First-principles data

| formula | symmetry | case | theory | isomer shift δ at the Gd site referred to a source embedded in SmPd3 [mm/s] | quadrupolar coupling constant at the Gd nucleus [mm/s] | electric field gradient Vzz at Gd [×10²¹ V/m²] | Gd-site field-gradient asymmetry parameter |
|---|---|---|---|---|---|---|---|
| Gd2Sc2Ge2C | I4/mmm, no. 139 | 155Gd Mössbauer spectrum | r2SCAN meta-GGA | 0.47 | -7.24 | -16.5 | 0.01 |
| BaGdF5 (barium gadolinium fluoride) | C2/c, no. 15 | 155Gd Mössbauer spectrum | r2SCAN meta-GGA | 0.60 | 4.39 | 9.98 | 0.69 |
| GdI2Cl | C2/m, no. 12 | 155Gd Mössbauer spectrum | r2SCAN+rVV10 | 0.53 | -1.67 | -3.79 | 0.67 |
| half-Heusler GdAuPb | - | 155Gd Mössbauer spectrum | r2SCAN meta-GGA | 0.46 | -0.04 | -0.093 | 0.00 |
| GdNi5 | P6/mmm, no. 191 | 155Gd Mössbauer spectrum | r2SCAN meta-GGA | 0.26 | 5.31 | 12.1 | 0.00 |
| GdAl3(BO3)4 (gadolinium aluminium borate) | R32, no. 155 | 155Gd Mössbauer spectrum | r2SCAN meta-GGA | 0.54 | -4.30 | -9.78 | 0.00 |
| GdNi3Al9 | R32, no. 155 | 155Gd Mössbauer spectrum | r2SCAN meta-GGA | 0.49 | -0.17 | -0.38 | 0.00 |
| GdEr4Al15 | R-3m, no. 166 | 155Gd Mössbauer spectrum | r2SCAN meta-GGA | 0.47 | 3.38 | 7.69 | 0.01 |
| Sr2GdBiO6 | P21/c | 155Gd Mössbauer spectrum | r2SCAN meta-GGA | 0.45 | 1.42 | 3.22 | 0.66 |